Calculated properties

Crystal & Case & Method & Remark & Result \\
\hline
F in place of one Rh atom in the top plane of the stepped Rh(211) surface & F relaxes off the site & rev-vdW-DF2 & - & height of F relative to the top atomic plane of the clean surface 0.89 Å; deviation of the fluorine atom from the regular lattice position 2.14 Å; distance between F and the closest Rh atom 2.11 Å; atoms-in-molecules (AIM) charge of fluorine -0.61 e; maximum host-atom displacement Δr_max 0.11 Å \\
subsurface interstitial F under the Al/Ni-terminated NiAl(110) surface & 1.4 F atoms/nm², most stable site up to 2.15 Å deep & rev-vdW-DF2 & - & height of F relative to the top atomic plane of the clean surface -1.23 Å; distance between F and the closest Al atom 1.84 Å; distance between F and the closest Ni atom 2.11 Å; atoms-in-molecules (AIM) charge of fluorine -0.98 e \\
F in place of one Mo atom 2.3 Å below the Mo/Si-terminated tetragonal MoSi2(110) surface & F relaxes off the site & rev-vdW-DF2 & - & height of F relative to the top atomic plane of the clean surface -2.27 Å; deviation of the fluorine atom from the regular lattice position 1.17 Å; distance between F and the closest Si atom 1.71 Å; atoms-in-molecules (AIM) charge of fluorine -0.93 e; maximum host-atom displacement Δr_max 0.49 Å \\
F in place of one Ti atom 4.7 Å below the Si-terminated C54-TiSi2(111) surface & axes a < b < c, F relaxes off the site & rev-vdW-DF2 & the clean surface is partly reconstructed & height of F relative to the top atomic plane of the clean surface -5.34 Å; deviation of the fluorine atom from the regular lattice position 1.36 Å; distance between F and the closest Si atom 1.82 Å; distance between F and the closest Ti atom 2.26 Å; atoms-in-molecules (AIM) charge of fluorine -0.91 e; maximum host-atom displacement Δr_max 0.35 Å \\
F substituting for one Si atom at a depth of 4.6 Å in Si-terminated NiSi2(111) & F relaxes off the site & rev-vdW-DF2 & - & height of F relative to the top atomic plane of the clean surface -3.87 Å; deviation of the fluorine atom from the regular lattice position 1.13 Å; distance between F and the closest Si atom 1.71 Å; distance between F and the closest Ni atom 2.11 Å; atoms-in-molecules (AIM) charge of fluorine -0.88 e; maximum host-atom displacement Δr_max 0.37 Å \\
one F atom filling a single Si vacancy 3.8 Å beneath the Co/Si-terminated (110) facet of CoSi2 & - & rev-vdW-DF2 & - & height of F relative to the top atomic plane of the clean surface -3.81 Å; deviation of the fluorine atom from the regular lattice position 0.10 Å; distance between F and the closest Co atom 2.19 Å; atoms-in-molecules (AIM) charge of fluorine -0.71 e; maximum host-atom displacement Δr_max 0.10 Å \\
F occupying a single Ru vacancy in CsCl-type RuSi, 2.2 Å below the mixed Ru–Si termination of the (110) surface & F relaxes off the site & rev-vdW-DF2 & metastable, as the impurity lies over 1 eV lower away from the site & height of F relative to the top atomic plane of the clean surface -1.70 Å; deviation of the fluorine atom from the regular lattice position 0.86 Å; distance between F and the closest Si atom 1.84 Å; atoms-in-molecules (AIM) charge of fluorine -0.90 e; maximum host-atom displacement Δr_max 0.31 Å \\
substitutional F impurity at a lattice site 4.6 Å beneath the (10-10) surface of Ru & - & rev-vdW-DF2 & - & height of F relative to the top atomic plane of the clean surface -4.35 Å; deviation of the fluorine atom from the regular lattice position 0.63 Å; distance between F and the closest Ru atom 2.22 Å; atoms-in-molecules (AIM) charge of fluorine -0.69 e; maximum host-atom displacement Δr_max 0.09 Å \\
substitutional F on one Si site 4.4 Å below the Si-terminated (112) surface of tetragonal WSi2 & - & rev-vdW-DF2 & - & height of F relative to the top atomic plane of the clean surface -4.13 Å; deviation of the fluorine atom from the regular lattice position 0.54 Å; distance between F and the closest W atom 2.14 Å; distance between F and the closest Si atom 2.47 Å; atoms-in-molecules (AIM) charge of fluorine -0.77 e; maximum host-atom displacement Δr_max 0.23 Å \\
interstitial F in the subsurface of Ni/Si-terminated NiSi(111) & axes b < a < c, the most weakly bound atom of an adsorbed layer of 5.2 F atoms/nm² (4 per cell), with the others left on the surface, most stable site 2.15 to 4.3 Å deep & rev-vdW-DF2 & - & height of F relative to the top atomic plane of the clean surface -3.61 Å; distance between F and the closest Si atom 1.72 Å; distance between F and the closest Ni atom 2.08 Å; distance from F to its nearest F neighbor in the adlayer 5.72 Å; atoms-in-molecules (AIM) charge of fluorine -0.88 e \\
fluorine interstitial in the subsurface region of θ-CuAl2(001) (Al-terminated) & the most weakly bound atom of an adsorbed layer of 5.5 F atoms/nm² (4 per cell), with the others left on the surface, most stable site up to 2.15 Å deep & rev-vdW-DF2 & - & height of F relative to the top atomic plane of the clean surface -1.65 Å; distance between F and the closest Al atom 1.82 Å; distance from F to its nearest F neighbor in the adlayer 2.73 Å; atoms-in-molecules (AIM) charge of fluorine -1.03 e \\
substitutional F at the Ru site 1.3 Å below the Al-terminated RuAl(100) surface & F relaxes off the site & rev-vdW-DF2 & metastable, as the impurity lies over 1 eV lower away from the site & height of F relative to the top atomic plane of the clean surface -2.08 Å; deviation of the fluorine atom from the regular lattice position 1.01 Å; distance between F and the closest Al atom 2.00 Å; distance between F and the closest Ru atom 2.37 Å; atoms-in-molecules (AIM) charge of fluorine -0.95 e; maximum host-atom displacement Δr_max 0.14 Å \\
Mo(110) with F at the transition state for inward diffusion & the most weakly bound atom of an adsorbed layer of 5.3 F atoms/nm² (3 per cell), with the others left on the surface, between its most stable site on the surface and that 2.15 to 4.3 Å deep & rev-vdW-DF2 & the saddle leads to a state with another adatom moved & height of F relative to the top atomic plane of the clean surface -1.99 Å; distance between F and the closest Mo atom 1.99 Å; distance from F to its nearest F neighbor in the adlayer 3.62 Å; atoms-in-molecules (AIM) charge of fluorine -0.81 e \\
(111) face of platinum with one fluorine atom incorporated substitutionally in its first atomic layer & F relaxes off the site & rev-vdW-DF2 & - & height of F relative to the top atomic plane of the clean surface 1.37 Å; deviation of the fluorine atom from the regular lattice position 2.29 Å; distance between F and the closest Pt atom 2.14 Å; atoms-in-molecules (AIM) charge of fluorine -0.55 e; maximum host-atom displacement Δr_max 0.12 Å \\
F in place of one W atom 2.2 Å below the W(110) surface & - & rev-vdW-DF2 & - & height of F relative to the top atomic plane of the clean surface -1.58 Å; deviation of the fluorine atom from the regular lattice position 0.59 Å; distance between F and the closest W atom 2.16 Å; atoms-in-molecules (AIM) charge of fluorine -0.76 e; maximum host-atom displacement Δr_max 0.14 Å \\
one F atom filling a single Rh vacancy 4.3 Å beneath the Al/Rh-terminated (110) facet of RhAl & - & rev-vdW-DF2 & - & height of F relative to the top atomic plane of the clean surface -3.96 Å; deviation of the fluorine atom from the regular lattice position 0.79 Å; distance between F and the closest Al atom 1.97 Å; atoms-in-molecules (AIM) charge of fluorine -0.99 e; maximum host-atom displacement Δr_max 0.17 Å \\
F in place of one Al atom 4.4 Å below the Al/Ir-terminated IrAl(110) surface & - & rev-vdW-DF2 & - & height of F relative to the top atomic plane of the clean surface -4.45 Å; deviation of the fluorine atom from the regular lattice position 0.06 Å; distance between F and the closest Ir atom 2.61 Å; distance between F and the closest Al atom 2.92 Å; atoms-in-molecules (AIM) charge of fluorine -0.69 e; maximum host-atom displacement Δr_max 0.13 Å \\
F in place of one Si atom 0.4 Å below the Si-terminated ZrSi2(021) surface & axes c < a < b, F relaxes off the site & rev-vdW-DF2 & - & height of F relative to the top atomic plane of the clean surface 0.84 Å; deviation of the fluorine atom from the regular lattice position 2.02 Å; distance between F and the closest Zr atom 1.93 Å; atoms-in-molecules (AIM) charge of fluorine -0.69 e; maximum host-atom displacement Δr_max 0.28 Å \\
F_Ni in the outermost plane of δ-Ni2Si(100) (Ni termination) & axes b < a < c, F relaxes off the site & rev-vdW-DF2 & - & height of F relative to the top atomic plane of the clean surface 1.02 Å; deviation of the fluorine atom from the regular lattice position 2.17 Å; distance between F and the closest Si atom 1.64 Å; atoms-in-molecules (AIM) charge of fluorine -0.84 e; maximum host-atom displacement Δr_max 0.24 Å \\
Al-terminated Al3Ti(110) with one Al atom in the surface plane replaced by F & F relaxes off the site & rev-vdW-DF2 & - & height of F relative to the top atomic plane of the clean surface 0.62 Å; deviation of the fluorine atom from the regular lattice position 1.88 Å; distance between F and the closest Al atom 1.78 Å; distance between F and the closest Ti atom 2.17 Å; atoms-in-molecules (AIM) charge of fluorine -0.88 e; maximum host-atom displacement Δr_max 0.17 Å \\
(111) face of aluminum with one fluorine atom incorporated substitutionally in its first atomic layer & F relaxes off the site & rev-vdW-DF2 & - & height of F relative to the top atomic plane of the clean surface 1.04 Å; deviation of the fluorine atom from the regular lattice position 2.20 Å; distance between F and the closest Al atom 1.87 Å; atoms-in-molecules (AIM) charge of fluorine -0.98 e; maximum host-atom displacement Δr_max 0.18 Å \\
substitutional F at the Mo site 0.6 Å below the Si-terminated Mo3Si(110) surface & F relaxes off the site & rev-vdW-DF2 & metastable, as the impurity lies lower away from the site & height of F relative to the top atomic plane of the clean surface -0.02 Å; deviation of the fluorine atom from the regular lattice position 1.70 Å; distance between F and the closest Mo atom 2.16 Å; atoms-in-molecules (AIM) charge of fluorine -0.71 e; maximum host-atom displacement Δr_max 0.13 Å \\
atomic F on the Ir(111) surface & the most weakly bound atom of an adsorbed layer of 5.2 F atoms/nm² (3 per cell), with the others left on the surface, most stable site & rev-vdW-DF2 & metastable, as a structure with another adatom moved lies lower & height of F relative to the top atomic plane of the clean surface 1.98 Å; distance between F and the closest Ir atom 1.94 Å; distance from F to its nearest F neighbor in the adlayer 2.84 Å; atoms-in-molecules (AIM) charge of fluorine -0.49 e \\
substitutional F impurity at a lattice site 1.8 Å beneath the (100) surface of Cu & - & rev-vdW-DF2 & metastable, as the impurity lies over 1 eV lower away from the site & height of F relative to the top atomic plane of the clean surface -2.16 Å; deviation of the fluorine atom from the regular lattice position 0.41 Å; distance between F and the closest Cu atom 2.32 Å; atoms-in-molecules (AIM) charge of fluorine -0.73 e; maximum host-atom displacement Δr_max 0.06 Å \\